Calculated properties

| Crystal | Symmetry | System | Method | Remark | Electron affinity [eV] | measured |
|---|---|---|---|---|---|---|
| chalcopyrite MgSiN2(110) surface | - | slab thickness = 9.8 Å | PBE+D3(BJ) | - | 2.8 | - |
| Cd2HgS2Se(11-20) surface | P3m1 | slab thickness = 4.3 Å | GGA-PBE | - | 4.1 | - |
| PdPtBr4 | - | sheet | GGA-PBEsol | doubtful | 4.7 | - |
| GaTaO4(110) surface | I41/amd | slab thickness = 6.8 Å | HSE06@PBE | - | 4.0 | - |
| beta-RuP4 | P-1 | (001) surface, 18.6 Å film | r²SCAN | - | 4.6 | - |
| Ga2InPAs2(100) surface | I-4m2 | slab thickness = 4.0 Å | PBE+D3(BJ) | - | 3.6 | - |
| ilmenite MgSnO3(11-20) surface | - | slab thickness = 10.7 Å | LDA | - | 5.9 | - |
| HfSe2 | P63/mmc | sheet, 1 layer | PBE+D3(BJ) | - | 5.5 | - |
| GaAlNAs(11-20) surface | P3m1 | slab thickness = 5.4 Å | LDA+SOC | - | 4.9 | - |
| Bi2Te3 | R-3m | sheet, thickness of 3 layers | vdW-DF-cx | - | 4.6 | Bi2Te3 (R-3m): electron affinity = 5.2 eV |
| zinc-blende SiGe | F-43m | (110) surface, 3.9 Å film, hydrogen-capped | r2SCAN+rVV10 | - | 2.7 | - |
| GaAlAs2 | Pmc21 | (010) surface, 20.8 Å film | GGA-PBEsol | - | 4.0 | - |
| Mg3H2Cl4 | I4/mmm | (100) surface, 10.9 Å film | GGA-PBEsol | - | 3.3 | - |
| CsYHgSe3(110) surface | Cmcm | slab thickness = 4.1 Å | HSE06@PBE | - | 2.6 | - |
| orthorhombic LiGaS2(010) surface | - | slab thickness = 3.9 Å | optB88-vdW | - | 3.7 | - |
| sanmartinite (ZnWO4) | - | (001) slab, slab thickness = 5.0 Å | GGA-PBE | - | 4.0 | - |